Simulation summary

Sn2Au5Sb2 (010) [C2/m, no. 12] (6.7 Å thick film) was studied in HSE06, where its density of states within about 0.2 eV of the Fermi level equals 0.385 states/eV per atom.

Within r2SCAN, Mn3B4 (100) [Immm, no. 71] (5.8 Å thick film) is found to have a density of states within about 0.2 eV of the Fermi level of 0.392 states/eV per atom, a spin polarisation near the Fermi level of -31.10 % and a largest spin moment on one atom of 3.631 μB.

The (010) surface of Sc2MnFeCGe2 [Cm] (3.7 Å film) was studied in HSE06, where its density of states within about 0.2 eV of the Fermi level equals 0.270 states/eV per atom, its spin polarisation near the Fermi level equals 62.05 % and its largest spin moment on one atom equals 2.871 μB.

Within r2SCAN+D3(BJ), MoV2Si [Ama2, no. 40] is found to have a density of states within about 0.2 eV of the Fermi level of 0.699 states/eV per atom.

The (100) surface of Au2In2Bi [Cmc21] (6.4 Å film) was studied in HSE06 (remark: doubtful), where its density of states within about 0.2 eV of the Fermi level equals 0.244 states/eV per atom.

Within WC, Sn3Ge4C (11-20) [P3m1, no. 156] (6.1 Å thick film) (remark: doubtful) is found to have a density of states within about 0.2 eV of the Fermi level of 0.247 states/eV per atom.

Within r2SCAN, the (110) surface of NiCuZnAl [F-43m] (6.1 Å film) is found to have a density of states within about 0.2 eV of the Fermi level of 0.402 states/eV per atom.

Within PBEsol, Mo4W2TaTi2 (001) [C2/m, no. 12] (13.4 Å thick film) is found to have a density of states within about 0.2 eV of the Fermi level of 0.887 states/eV per atom.